Task: estimate the optB88-vdW//rev-vdW-DF2 result for hexagonal niobium disilicide (remark: not checked against measurements).
Answer: harmonic free energy of formation at 200 °C -0.396 eV/atom, harmonic free energy of formation at 300 °C -0.393 eV/atom and harmonic free energy of formation at 400 °C -0.389 eV/atom